Calculated properties

## Sc₃SbTe₂(103) surface (Immm, #71)
r2SCAN+rVV10 results
surface energy: 0.59 J/m2

## ordered Cd₀.₂₅Zn₀.₇₅GeN₂(100) surface (P1, #1)
r2SCAN+rVV10 results
surface energy: 1.93 J/m2

## Ni3Ga (Pm-3m), (110) surface
r2SCAN results
surface energy: 2.16 J/m2

## Ga₂Zn₂O₅(10-11) surface (R3m, #160)
r2SCAN results
surface energy: 1.24 J/m2